Computed values

* amorphous WO3 with 4.1 OH per nm² (a model of tungsten's native oxide), reaction [C2H5O]* + MoO2Cl2 → Cl* + [C2H5O]MoO2Cl at a full inhibitor layer of ethanol (bound by EtOH + OH* → C2H5O* + H2O; 3.4 per nm²), 1.46 nm² cell, gas at 10 Pa: transition-state theory on rev-vdW-DF2//r2SCAN+rVV10 (remark: not checked against measurements; from a constrained structure, not a true saddle; one patch of a glass that a learned potential made; the products lie above the transition state; with estimated vibrations) log10 of the net rate per site in s⁻¹, ignoring competing reactions (250 °C) -13.1, log10 of the net rate per site in s⁻¹, ignoring competing reactions (400 °C) -10.2, log10 of the net rate per site in s⁻¹, ignoring competing reactions (550 °C) -8.3
* clean (110) facet of W, reaction HfCpCl3 → Hf(C5H5)Cl2* + Cl* (HfCpCl3 = trichloro(cyclopentadienyl)hafnium) at a full inhibitor layer of (dimethylamino)trimethylsilane (bound by SiMe3(NMe2) → SiC5H14N* + ½ H2; 2.0 per nm²), less one molecule per cell,, in-plane cell area 1.48 nm², pressure of the gas 10 Pa: transition-state theory on r2SCAN+rVV10 (remark: not checked against measurements; an upper limit; with estimated vibrations) log10 of the net rate per site in s⁻¹, ignoring competing reactions (150 °C) 4.1, log10 of the net rate per site in s⁻¹, ignoring competing reactions (250 °C) 4.1, log10 of the net rate per site in s⁻¹, ignoring competing reactions (350 °C) 4.1
* a-SiO2 (4.1 OH/nm²) after the reaction O-H* + Ru(tmm)(CO)3 → O-Ru(CO)3(tmm·H)*, reaction Ru(CO)3(tmm·H)* + H2 → RuH(CO)3(tmm·H)* + H* (with that H on an atom that held the fragment), in-plane cell area 1.45 nm², pressure of the gas 10 Pa: transition-state theory on HSE06-D3(BJ)//r2SCAN+rVV10 (remark: not checked against measurements; a by-product's leaving isn't counted; a product has no bond to the surface, and might desorb; one patch of a glass that a learned potential made; other bonds change too; the product can fall back, so it assumes a further step that takes 1 s; the slab has a lower form; with estimated vibrations) log10 of the net rate per site in s⁻¹, ignoring competing reactions (150 °C) -11.8, log10 of the net rate per site in s⁻¹, ignoring competing reactions (250 °C) -9.0, log10 of the net rate per site in s⁻¹, ignoring competing reactions (350 °C) -7.1, log10 of the net rate per site in s⁻¹, ignoring competing reactions (450 °C) -7.1
* clean TiN(100), reaction [C4H9O3P]H* + Mo(NtBu)2(NMe2)2 → [C4H9O3P]Mo(NtBu)2(NMe2)* + HNMe2 (Mo(NtBu)2(NMe2)2 = bis(tert-butylimido)bis(dimethylamido)molybdenum) at a full inhibitor layer of butylphosphonic acid (bound by BuPO3H2 → PC4H10O3* + ½ H2; 5.6 per nm²), in-plane cell area 1.78 nm², pressure of the gas 10 Pa: transition-state theory on optB88-vdW//r2SCAN+rVV10 (remark: not checked against measurements; from a constrained structure, not a true saddle; its electronic state is in doubt; the final products' energy is unknown; with estimated vibrations) log10 of the net rate per site in s⁻¹, ignoring competing reactions (150 °C) -109.6, log10 of the net rate per site in s⁻¹, ignoring competing reactions (250 °C) -90.0, log10 of the net rate per site in s⁻¹, ignoring competing reactions (350 °C) -76.7